Computed values

Task: estimate the r²SCAN+rVV10 result for one Sr atom on free-standing monolayer h-BN with a four-atom hole (one B and its three neighbours) (where it lands).
Answer: net atomic charge of Sr from Bader analysis 1.42 e, m_Hirshfeld(Sr) 0.36 Bohr magnetons, total spin magnetic moment 2 Bohr magnetons and d_min(Sr–B) 2.76 Å